Computed values

CdInCrS4 (Imma) was studied in r2SCAN, where its maximum atomic magnetic moment μ_max equals 2.79 Bohr magnetons, its saturation magnetisation μ_0M_s equals 0.00 T and its energy gain of the FM state over the most stable alternative spin configuration equals -9 meV per magnetic atom.
Within r2SCAN, ZrMn6Si6 (P6/mmm, #191) is found to have a maximum atomic magnetic moment μ_max of 2.22 Bohr magnetons, a saturation magnetisation μ_0M_s of 0.00 T, a magnitude of the spin polarisation of the Fermi-level density of states of 0.00 % and an energy gain of the FM state over the most stable alternative spin configuration of -21 meV per magnetic atom.
Within r2SCAN, Gd2B4O9 (P-1) (remark: the magnetic order is undecided) is found to have a maximum atomic magnetic moment μ_max of 6.88 Bohr magnetons, a saturation magnetisation μ_0M_s of 0.00 T and an energy gain of the FM state over the most stable alternative spin configuration of -1 meV per magnetic atom.
O3-type NaCrO2 was studied in r2SCAN, where its maximum atomic magnetic moment μ_max equals 2.42 Bohr magnetons, its saturation magnetisation μ_0M_s equals 0.00 T and its energy gain of the FM state over the most stable alternative spin configuration equals -32 meV per magnetic atom.
Sr4BiO7 (P21) was studied in r2SCAN (remark: the magnetic order is undecided), where its maximum atomic magnetic moment μ_max equals 0.80 Bohr magnetons, its saturation magnetisation μ_0M_s equals 0.06 T and its energy gain of the FM state over the most stable alternative spin configuration equals 0.0 meV per magnetic atom.
Within r2SCAN, Tl2VF4 (I4/mmm, #139) is found to have a maximum atomic magnetic moment μ_max of 2.22 Bohr magnetons, a saturation magnetisation μ_0M_s of 0.00 T and an energy gain of the FM state over the most stable alternative spin configuration of -21 meV per magnetic atom.
VFeSi2 (P21) was studied in r2SCAN, where its maximum atomic magnetic moment μ_max equals 1.88 Bohr magnetons, its saturation magnetisation μ_0M_s equals 0.51 T, its magnitude of the spin polarisation of the Fermi-level density of states equals 9 % and its energy gain of the FM state over the most stable alternative spin configuration equals 15 meV per magnetic atom.
Within r2SCAN, Sc6Fe2Al (Immm) is found to have a maximum atomic magnetic moment μ_max of 2.25 Bohr magnetons, a saturation magnetisation μ_0M_s of 0.14 T, a magnitude of the spin polarisation of the Fermi-level density of states of 9 % and an energy gain of the FM state over the most stable alternative spin configuration of 10 meV per magnetic atom.
MnSc2O4 (Fd-3m, #227) was studied in r2SCAN, where its maximum atomic magnetic moment μ_max equals 4.06 Bohr magnetons, its saturation magnetisation μ_0M_s equals 0.00 T and its energy gain of the FM state over the most stable alternative spin configuration equals -9 meV per magnetic atom.
Within r2SCAN, orthorhombic perovskite CaOsO3 (remark: the magnetic order is undecided) is found to have a maximum atomic magnetic moment μ_max of 0.94 Bohr magnetons, a saturation magnetisation μ_0M_s of 0.00 T, a magnitude of the spin polarisation of the Fermi-level density of states of 0.00 % and an energy gain of the FM state over the most stable alternative spin configuration of -3 meV per magnetic atom.
Gd6TeO12 (R-3, #148) was studied in r2SCAN, where its maximum atomic magnetic moment μ_max equals 6.83 Bohr magnetons, its saturation magnetisation μ_0M_s equals 0.00 T and its energy gain of the FM state over the most stable alternative spin configuration equals -5 meV per magnetic atom.
Within r2SCAN, Fe2Rh5Si (Pbam) is found to have a maximum atomic magnetic moment μ_max of 3.41 Bohr magnetons, a saturation magnetisation μ_0M_s of 1.08 T, a magnitude of the spin polarisation of the Fermi-level density of states of 11 % and an energy gain of the FM state over the most stable alternative spin configuration of 71 meV per magnetic atom.
Within r²SCAN+U, rock-salt MnO (Fm-3m, #225) is found to have a maximum atomic magnetic moment μ_max of 4.25 Bohr magnetons, a saturation magnetisation μ_0M_s of 0.00 T and an energy gain of the FM state over the most stable alternative spin configuration of -71 meV per magnetic atom. Measurements on it find an ordered moment of 4.8 μB (for Mn).
Within r2SCAN, Ti6CrCo5 (Cmmm, #65) is found to have a maximum atomic magnetic moment μ_max of 1.30 Bohr magnetons, a saturation magnetisation μ_0M_s of 0.22 T, a magnitude of the spin polarisation of the Fermi-level density of states of 60 % and an energy gain of the FM state over the most stable alternative spin configuration of 43 meV per magnetic atom.
ScMn2Al5 (I4/mmm, #139) was studied in r2SCAN, where its maximum atomic magnetic moment μ_max equals 3.09 Bohr magnetons, its saturation magnetisation μ_0M_s equals 0.00 T, its magnitude of the spin polarisation of the Fermi-level density of states equals 0.00 % and its energy gain of the FM state over the most stable alternative spin configuration equals -12 meV per magnetic atom.
MnFe5 (Amm2, #38) was studied in r2SCAN, where its maximum atomic magnetic moment μ_max equals 3.54 Bohr magnetons, its saturation magnetisation μ_0M_s equals 2.73 T, its magnitude of the spin polarisation of the Fermi-level density of states equals 61 % and its energy gain of the FM state over the most stable alternative spin configuration equals 25 meV per magnetic atom.
Within r2SCAN, TiNb4In (Cmmm, #65) (remark: the magnetic order is undecided) is found to have a maximum atomic magnetic moment μ_max of 0.31 Bohr magnetons, a saturation magnetisation μ_0M_s of 0.00 T, a magnitude of the spin polarisation of the Fermi-level density of states of 0.00 % and an energy gain of the FM state over the most stable alternative spin configuration of -2 meV per magnetic atom.
Within r2SCAN, FeCo4Al3 (P4/mmm, #123) (remark: the magnetic order is undecided) is found to have a maximum atomic magnetic moment μ_max of 3.03 Bohr magnetons, a saturation magnetisation μ_0M_s of 0.70 T, a magnitude of the spin polarisation of the Fermi-level density of states of 45 % and an energy gain of the FM state over the most stable alternative spin configuration of 0.0 meV per magnetic atom.
MgMo2O4 (Fd-3m, #227) was studied in r2SCAN, where its maximum atomic magnetic moment μ_max equals 1.46 Bohr magnetons, its saturation magnetisation μ_0M_s equals 0.00 T and its energy gain of the FM state over the most stable alternative spin configuration equals -474 meV per magnetic atom.
Within r2SCAN, CeNiTl (P-62m, #189) (remark: the magnetic order is undecided) is found to have a maximum atomic magnetic moment μ_max of 0.85 Bohr magnetons, a saturation magnetisation μ_0M_s of 0.00 T, a magnitude of the spin polarisation of the Fermi-level density of states of 0.00 % and an energy gain of the FM state over the most stable alternative spin configuration of -2 meV per magnetic atom.
Within r2SCAN, Ag2IrF6 (C2/m, #12) (remark: the magnetic order is undecided) is found to have a maximum atomic magnetic moment μ_max of 0.49 Bohr magnetons, a saturation magnetisation μ_0M_s of 0.09 T and an energy gain of the FM state over the most stable alternative spin configuration of 1 meV per magnetic atom.
RhCu4 (R-3m, #166) was studied in r2SCAN (remark: the magnetic order is undecided), where its maximum atomic magnetic moment μ_max equals 0.26 Bohr magnetons, its saturation magnetisation μ_0M_s equals 0.05 T, its magnitude of the spin polarisation of the Fermi-level density of states equals 25 % and its energy gain of the FM state over the most stable alternative spin configuration equals 3 meV per magnetic atom.
Within r2SCAN, AgCoF6 (P-1, #2) is found to have a maximum atomic magnetic moment μ_max of 2.87 Bohr magnetons, a saturation magnetisation μ_0M_s of 0.00 T and an energy gain of the FM state over the most stable alternative spin configuration of -7 meV per magnetic atom.
MnSb3 (Im-3, #204) was studied in r2SCAN, where its maximum atomic magnetic moment μ_max equals 3.80 Bohr magnetons, its saturation magnetisation μ_0M_s equals 0.00 T, its magnitude of the spin polarisation of the Fermi-level density of states equals 0.00 % and its energy gain of the FM state over the most stable alternative spin configuration equals -16 meV per magnetic atom.